Hartree-Fock gives Cs4Pd2Te3Se [Cmc21] (Cm order with 50% unlike pairs) (remark: doubtful: it includes the strain energy of another functional's geometry) an energy relative to the ordered Pm structure of 3.663 meV/atom.
PET-OMat-S (machine-learned potential) predicts that intermetallic HfZr2In [P4/mmm] has a ΔH_f of -0.21 eV/atom.
GGA-PBEsol gives the mercury zinc sulfide Hg2Zn3S5 [R3m] (-2% uniaxial strain along [1-100]) a V/N of 21.4 Å³ per atom.
LAK gives the lanthanum lead titanium oxide La2PbTiO6 [R3] a threshold energy for strong absorption (10 per micrometer) of 3.139 eV, a reflectivity R(λ = 589 nm) of 17.08 %, a 589 nm refractive index of 2.409, an imaginary refractive index (589 nm) of 0.000, a 193 nm refractive index of 2.224 and an imaginary refractive index (193 nm) of 1.352.
r2SCAN meta-GGA gives the vanadium molybdenum nitride V3MoN2 [P3m1] a C33 of 424.1 GPa, a C44 of 97.93 GPa, a polycrystalline Poisson's ratio ν (Hill average) of 0.301, a longitudinal sound speed in the polycrystalline material of 7.739 km s⁻¹, a transverse sound velocity v_t of the polycrystalline aggregate of 4.130 km s⁻¹ and a Debye temperature Θ_D from the average sound velocity of 619.2 K.
MACE-MPA-0 (machine-learned potential) gives Sc2TaCo2 [Cmmm] a V/N of 17.3 Å³ per atom.
HSE06+D3(BJ) predicts that GeSbTe3 [R-3] has a computed E_g^dir of 0.346 eV.
GGA-PBEsol predicts that the yttrium platinum phosphide Y2Pt5P2 [P4/mmm] has a ΔH_f of -1.04 eV/atom.
r2SCAN meta-GGA predicts that intermetallic Ta3Pt4 [I4/mmm] has a ΔH_f of -0.73 eV/atom.
HSE06 hybrid DFT gives the lanthanum yttrium silicide LaY3Si4 [Cm] (Cm order with 39% unlike pairs) (remark: doubtful: it includes the strain energy of another functional's geometry) an E_rel (reference: Amm2 ordering, 39% unlike pairs) of -11.99 meV/atom.
GGA-PBEsol predicts that the bismuth cesium selenide BiCsSe2 [R-3m] has an incompressibility of 35 GPa.
DFT-LDA predicts that Co2O3 (cobalt(III) oxide) [Ia-3] has a ΔH_f of -1.34 eV/atom.
GGA-PBEsol gives MnTeS2 [R-3m] (-2% biaxial strain in the (0001) plane) a V/N of 18.5 Å³ per atom.
optB88-vdW gives GeIF3 [Cmc21] (at 3 GPa) a m_e* of 0.48 m0.
GGA-PBEsol predicts that the barium zinc fluoride Ba2ZnF6 [I4/mmm] (-3% biaxial strain in the (110) plane) has a V/N of 14.4 Å³ per atom.
PET-OMAD-S (machine-learned potential) predicts that intermetallic IrAl8 [I4/mmm] (-1.5% biaxial strain in the (110) plane) has a V/N of 15.0 Å³ per atom.
MACE-MPA-0 (machine-learned potential) gives Cu2SiS4 [I-42m] (remark: doubtful: it relaxed to a cell whose proportions differ from the given one's by over 8%) an incompressibility of 40 GPa.
r2SCAN meta-GGA gives Ta5Al [Cmmm] (+2.25% uniaxial strain along [010], other dimensions held) an average nearest-neighbor distance of 2.835 Å, a minimum first-shell coordination distance d_min of Ta of 2.826 Å and a maximum distance from Ta to its first-shell neighbors of 3.443 Å.
r2SCAN meta-GGA gives BaSbH [P1] (remark: doubtful) a m_e* of 0.20 m0.
optB88-vdW predicts that intermetallic Au2CoSn [Fm-3m] (remark: not the ground state; doubtful) has a total magnetic moment per atom of 0.36 μB/atom.
PET-OMat-S (machine-learned potential) gives Rh2BiAsS2 [P21] a Voigt–Reuss–Hill shear modulus of 63.86 GPa, a Hill-averaged Young's modulus of 162.2 GPa, a polycrystalline Poisson's ratio ν (Hill average) of 0.270, a longitudinal sound speed in the polycrystalline material of 4.930 km s⁻¹, a transverse sound velocity v_t of the polycrystalline aggregate of 2.768 km s⁻¹ and a Debye temperature Θ_D from the average sound velocity of 347.4 K.
MACE-MPA-0 (machine-learned potential) predicts that intermetallic Co2WAl3 [P-4m2] (remark: without LO-TO splitting) has a highest-frequency Γ mode without LO–TO splitting of 337 1/cm.
HSE06 hybrid DFT predicts that intermetallic Ti3Rh2In3 [P-62m] (remark: doubtful: it includes the strain energy of another functional's geometry) has a ΔH_f of -0.61 eV/atom.
HSEsol predicts that CaCoNiGe2 [I-4m2] (-3% biaxial strain in the (001) plane) has a DOS within ~0.2 eV of E_F of 0.350 states/eV per atom, a DOS spin polarization near E_F of 19.16 % and a highest spin moment of any atom of 1.475 μ_B.
GGA-PBEsol predicts that the rubidium indium gallium iodide RbIn2GaI4 [P2/m] (remark: doubtful) has a hole effective mass (harmonic mean over directions) of 0.266 m0.
r2SCAN meta-GGA predicts that the titanium platinum boride Ti2Pt6B [Fm-3m] has a V/N of 14.7 Å³ per atom.
MN15-L predicts that intermetallic Y4Ag3Zn [P4/mmm] has a DOS within ~0.2 eV of E_F of 0.886 states/eV per atom.
r2SCAN meta-GGA gives intermetallic PdNiSn2 [P21/m] (at 6 GPa) a computed bandgap energy of 0.00 eV.
rVV10 predicts that Ti4MoWSe2Te10 [Cm] (-3% uniaxial strain along [010]) has a V/N of 26.5 Å³ per atom.
r2SCAN meta-GGA predicts that the zirconium vanadium telluride Zr2VTe4 [P-1] has a V/N of 26.7 Å³ per atom.
GGA-PBEsol predicts that intermetallic Ru2Cu3PtAl6 [P4/mmm] (remark: without LO-TO splitting) has a highest-frequency Γ mode without LO–TO splitting of 409 1/cm.
GGA-PBEsol predicts that the cadmium indium vanadium arsenide Cd2InVAs4 [I-4] has a DOS within ~0.2 eV of E_F of 0.189 states/eV per atom, a Voigt–Reuss–Hill shear modulus of 11.99 GPa, a Hill-averaged Young's modulus of 33.71 GPa, a C11 of 74.39 GPa, a C12 of 55.76 GPa and a C13 of 52.47 GPa.